Computed values

* orthorhombic Ir6ZnGa4Al (No. 71): DFT (r2SCAN) ΔHf -0.55 eV/atom